## Fr$_3$Lu(PO$_4$)$_2$ (P$\bar{3}$m1), Cl$_{\mathrm{O}}$, 2d site at (1/3, 2/3, 0.87)
r²SCAN with HSE06 band edges results
transition level ε(+/0) measured from the VBM: 3.72 eV
transition level ε(+/0) measured down from the CBM: 2.36 eV
transition level ε(0/−) measured from the VBM: 3.89 eV
transition level ε(0/−) measured down from the CBM: 2.19 eV

## Na4GeO4 (P-1), Al on Ge's site
r²SCAN with HSE06 band edges results
remark: further charges may be stable
transition level ε(0/−) measured from the VBM: 2.60 eV
transition level ε(0/−) measured down from the CBM: 2.06 eV

## SiO$_2$ (I$\bar{4}$2d), F$_{\mathrm{O}}$
HSE06 results
remark: further charges may be stable
transition level ε(+/−) measured from the VBM: 5.22 eV
transition level ε(+/−) measured down from the CBM: 2.49 eV

## Sr$_3$B$_6$O$_{11}$F$_2$ (P2$_1$), V$_{\mathrm{O}}$, site 2a: 0.31 0.02 0.69
HSE06 results
remark: further charges may be stable
transition level ε(2+/0) measured from the VBM: 3.61 eV
transition level ε(2+/0) measured down from the CBM: 3.63 eV

## ordered Cd$_{0.25}$Zn$_{0.75}$O (Pmn2$_1$), Li$_{\mathrm{Cd}}$
r²SCAN with HSE06 band edges results
remark: further charges may be stable
transition level ε(0/−) measured from the VBM: 0.35 eV
transition level ε(0/−) measured down from the CBM: 1.63 eV

## calcium zinc oxide (Ca$_5$ZnO$_6$) (C2/m), Zn$_{\mathrm{i}}$
r²SCAN with HSE06 band edges results
remark: further charges may be stable
transition level ε(2+/+) measured from the VBM: 3.50 eV
transition level ε(2+/+) measured down from the CBM: 1.65 eV
transition level ε(+/0) measured from the VBM: 3.81 eV
transition level ε(+/0) measured down from the CBM: 1.34 eV

## monoclinic ZrO2 (P21/c), Hf on Zr's site next to Nb on Zr's site
r²SCAN results
transition level ε(+/0) measured from the VBM: 3.24 eV
transition level ε(0/−) measured from the VBM: 3.71 eV

## monoclinic As$_2$Se$_3$ (P2$_1$/c), Se$_{\mathrm{i}}$
HSE06 results
transition level ε(2+/0) measured from the VBM: 0.39 eV
transition level ε(2+/0) measured down from the CBM: 1.68 eV
transition level ε(0/2−) measured from the VBM: 1.85 eV
transition level ε(0/2−) measured down from the CBM: 0.22 eV

## Cu$_2$SiTe$_3$ (Cc), N$_{\mathrm{Te}}$, site 4a: 0.38 0.08 0.13
r²SCAN+rVV10 with HSE06 band edges results
transition level ε(0/−) measured from the VBM: 0.03 eV
transition level ε(0/−) measured down from the CBM: 0.84 eV

## AgSbF$_6$ (Ia$\bar{3}$), Ge$_{\mathrm{Sb}}$
r²SCAN with HSE06 band edges results
remark: further charges may be stable
transition level ε(0/−) measured from the VBM: 1.46 eV
transition level ε(0/−) measured down from the CBM: 2.27 eV

## Hg$_3$Se$_2$Cl$_2$ (I2$_1$3), Cr$_{\mathrm{Hg}}$
DD-RSH-CAM results
remark: further charges may be stable
transition level ε(2+/+) measured from the VBM: 0.24 eV
transition level ε(2+/+) measured down from the CBM: 3.30 eV

## lead zirconium titanium oxide (Pb$_3$ZrTi$_2$O$_9$) (Pmm2), N$_{\mathrm{O}}$, Wyckoff position 1c at (0.5, 0, 0.65)
r²SCAN with HSE06 band edges results
transition level ε(3+/2+) measured from the VBM: 0.27 eV
transition level ε(3+/2+) measured down from the CBM: 3.12 eV

## diamond cubic Si (Fd-3m), As on Si's site next to Se on Si's site
HSE06 results
remark: at or just beyond a band edge in HSE06
transition level ε(2+/+) measured from the VBM: -0.04 eV
transition level ε(2+/+) measured down from the CBM: 1.19 eV

## gallium nitride (GaN), S$_{\mathrm{N}}$-Ca$_{\mathrm{Ga}}$ associate
HSE06 results
transition level ε(+/0) measured from the VBM: 0.28 eV
transition level ε(+/0) measured down from the CBM: 2.92 eV

## Na6MgS4 (P63mc), interstitial S
r²SCAN with HSE06 band edges results
transition level ε(2+/+) measured from the VBM: 0.25 eV
transition level ε(2+/+) measured down from the CBM: 3.31 eV
transition level ε(+/0) measured from the VBM: 0.58 eV
transition level ε(+/0) measured down from the CBM: 2.98 eV
transition level ε(0/−) measured from the VBM: 2.52 eV
transition level ε(0/−) measured down from the CBM: 1.04 eV

## IrTe$_6$Br$_3$ (R$\bar{3}$c), O$_{\mathrm{Br}}$
r²SCAN+rVV10 with HSE06 band edges results
remark: further charges may be stable
transition level ε(0/−) measured from the VBM: 0.56 eV
transition level ε(0/−) measured down from the CBM: 1.11 eV